Simulation summary

compound  case  method  remark  thermochemical threshold E_th(0 K) [eV]
gas-phase ion-pair formation e⁻ + C2H3F → CH2=CF⁺ + H⁻ + e⁻  parent molecule: fluoroethylene  PBE0-D3(BJ)//ωB97X-D3(BJ)  not checked against measurements  12.86
gas-phase ion-pair formation e⁻ + LaH(OMe)2 → LaH(OMe)⁺ + OCH3⁻ + e⁻  -  ωB97M-V//ωB97X-D3(BJ)  not checked against measurements  8.44
gas-phase dissociative electron attachment e⁻ + Et2O → CH3CHOCH2CH3 + H⁻  parent molecule: diethyl ether  PBE0-D3(BJ)//ωB97X-D3(BJ)  not checked against measurements  3.24
the gas-phase ion-pair formation e⁻ + SiCl3I → SiCl3⁺ + I⁻ + e⁻  -  PBE0-D3(BJ)//ωB97X-D3(BJ)  not checked against measurements  8.04